Ti₃NiIr₂GaAl₂ (Amm2, no. 38) was studied in r2SCAN meta-GGA, where its magnitude of the Ir quadrupole coupling constant equals 522 MHz and its frequency of the uppermost Ir NQR line equals 264 MHz. TaRuRhIr (Pmmm, no. 47) was studied in r2SCAN meta-GGA, where its magnitude of the Ru quadrupole coupling constant equals 11.2 MHz, its frequency of the uppermost Ru NQR line equals 2.99 MHz, its V_zz at the Ir nucleus equals -2.65 ×10²¹ V/m² and its asymmetry parameter η of the Ir EFG tensor equals 0.44. Within r2SCAN+rVV10, SrAu₃Bi₃ (P6₃/m, no. 176) is found to have a magnitude of the Au quadrupole coupling constant of 292 MHz and a frequency of the uppermost Au NQR line of 148 MHz. Within r2SCAN meta-GGA, BaIrO₄ (P1̄, no. 2) is found to have a magnitude of the Ir quadrupole coupling constant of 528 MHz and a frequency of the uppermost Ir NQR line of 295 MHz. Within r2SCAN meta-GGA, CaOsO₃ (Pnma, no. 62) is found to have a magnitude of the Os quadrupole coupling constant of 224 MHz and a frequency of the uppermost Os NQR line of 119 MHz. Within r2SCAN meta-GGA, CaIr₄Sn₆ (I4̄2m, no. 121) is found to have a magnitude of the Ir quadrupole coupling constant of 126 MHz and a frequency of the uppermost Ir NQR line of 69.7 MHz. Within r2SCAN+rVV10, LiTl2HgCl5 (Cmc21) is found to have a magnitude of the Hg quadrupole coupling constant of 126 MHz and a frequency of the uppermost Hg NQR line of 68.1 MHz. Within r2SCAN meta-GGA, Ba₈CuIn₂ (C2/m, no. 12) is found to have a magnitude of the In quadrupole coupling constant of 124 MHz and a frequency of the uppermost In NQR line of 19.2 MHz. TaPt₂Zn (P4/mmm, no. 123) was studied in r2SCAN meta-GGA, where its magnitude of the Zn quadrupole coupling constant equals 0.237 MHz and its frequency of the uppermost Zn NQR line equals 0.071 MHz. Sc₂Rh₅Ir (Pbam, no. 55) was studied in r2SCAN meta-GGA, where its magnitude of the Ir quadrupole coupling constant equals 214 MHz and its frequency of the uppermost Ir NQR line equals 107 MHz. BiIrO₄ (P2₁/c, no. 14) was studied in r2SCAN meta-GGA, where its magnitude of the Ir quadrupole coupling constant equals 190 MHz and its frequency of the uppermost Ir NQR line equals 106 MHz. Within r2SCAN meta-GGA, Zr₂AuZn₆ (P3̄m1, no. 164) is found to have a magnitude of the Au quadrupole coupling constant of 105 MHz and a frequency of the uppermost Au NQR line of 52.3 MHz. Within r2SCAN+rVV10, Cs₂IrBrCl₅ (I4mm, no. 107) is found to have a magnitude of the Ir quadrupole coupling constant of 681 MHz, a frequency of the uppermost Ir NQR line of 350 MHz and an asymmetry parameter η of the Br EFG tensor of 0.29. Within r2SCAN meta-GGA, BaRuIrP2 (I-4m2) is found to have a magnitude of the Ru quadrupole coupling constant of 22.4 MHz, a frequency of the uppermost Ru NQR line of 6.73 MHz, a V_zz at the Ir nucleus of 15.7 ×10²¹ V/m², an asymmetry parameter η of the Ir EFG tensor of 0.00, a magnitude of the Ir quadrupole coupling constant of 310 MHz and a frequency of the uppermost Ir NQR line of 155 MHz. LaIr₂Ga₅ (Immm, no. 71) was studied in r2SCAN meta-GGA, where its magnitude of the Ir quadrupole coupling constant equals 147 MHz and its frequency of the uppermost Ir NQR line equals 73.4 MHz. ordered Mg₀.₅Hg₀.₅Se (P3m1, no. 156) was studied in r2SCAN+rVV10, where its magnitude of the Hg quadrupole coupling constant equals 12.6 MHz and its frequency of the uppermost Hg NQR line equals 6.32 MHz. Ca2Au2Bi (P4/mbm) was studied in r2SCAN+rVV10, where its magnitude of the Au quadrupole coupling constant equals 253 MHz and its frequency of the uppermost Au NQR line equals 139 MHz. Within r2SCAN meta-GGA, La₆CoIrAu₂ (P2₁/c, no. 14) is found to have a magnitude of the Ir quadrupole coupling constant of 229 MHz, a frequency of the uppermost Ir NQR line of 123 MHz, a V_zz at the Au nucleus of -11.1 ×10²¹ V/m², an asymmetry parameter η of the Au EFG tensor of 0.74, a magnitude of the Au quadrupole coupling constant of 146 MHz and a frequency of the uppermost Au NQR line of 79.7 MHz. Ba2Pt3AuZn4 (P-4m2) was studied in r2SCAN meta-GGA, where its magnitude of the Au quadrupole coupling constant equals 379 MHz and its frequency of the uppermost Au NQR line equals 189 MHz. Within r2SCAN+rVV10, LiAuI₆ (P1̄, no. 2) is found to have a magnitude of the Au quadrupole coupling constant of 99.9 MHz and a frequency of the uppermost Au NQR line of 52.4 MHz. BaHgPaCl₆ (P3̄1c, no. 163) was studied in r2SCAN+rVV10, where its magnitude of the Hg quadrupole coupling constant equals 14.7 MHz and its frequency of the uppermost Hg NQR line equals 7.33 MHz. La₂Au (I4/mcm, no. 140) was studied in r2SCAN meta-GGA, where its magnitude of the Au quadrupole coupling constant equals 98.6 MHz and its frequency of the uppermost Au NQR line equals 49.3 MHz. wurtz-stannite Cu₂HgSiSe₄ was studied in r2SCAN meta-GGA, where its magnitude of the Hg quadrupole coupling constant equals 49.0 MHz, its frequency of the uppermost Hg NQR line equals 28.2 MHz and its asymmetry parameter η of the Si EFG tensor equals 0.24. NiPd12Au6 (R-3) was studied in r2SCAN meta-GGA, where its magnitude of the Au quadrupole coupling constant equals 15.0 MHz and its frequency of the uppermost Au NQR line equals 7.61 MHz. KAu₂O₄ (I4₁/a, no. 88) was studied in r2SCAN meta-GGA, where its magnitude of the Au quadrupole coupling constant equals 214 MHz and its frequency of the uppermost Au NQR line equals 109 MHz. Within r2SCAN meta-GGA, La₂IrIn (P4/mmm, no. 123) is found to have a magnitude of the Ir quadrupole coupling constant of 141 MHz and a frequency of the uppermost Ir NQR line of 70.6 MHz. Within r2SCAN meta-GGA, EuIr₂B₂ (Fddd, no. 70) is found to have a magnitude of the Ir quadrupole coupling constant of 591 MHz and a frequency of the uppermost Ir NQR line of 297 MHz. CaIrGaSn (C2/m, no. 12) was studied in r2SCAN meta-GGA, where its magnitude of the Ir quadrupole coupling constant equals 159 MHz and its frequency of the uppermost Ir NQR line equals 86.0 MHz. ScIrSb (Pnma) was studied in r2SCAN meta-GGA, where its magnitude of the Ir quadrupole coupling constant equals 202 MHz and its frequency of the uppermost Ir NQR line equals 101 MHz. LaMgPtAu (R3m, no. 160) was studied in r2SCAN meta-GGA, where its magnitude of the Au quadrupole coupling constant equals 242 MHz and its frequency of the uppermost Au NQR line equals 121 MHz. CaIr₂Ge₂ (I4/mmm, no. 139) was studied in r2SCAN meta-GGA, where its magnitude of the Ir quadrupole coupling constant equals 75.4 MHz and its frequency of the uppermost Ir NQR line equals 37.7 MHz. Within r2SCAN meta-GGA, MgPt₂AuO₆ (Cmmm, no. 65) is found to have a magnitude of the Au quadrupole coupling constant of 437 MHz and a frequency of the uppermost Au NQR line of 221 MHz.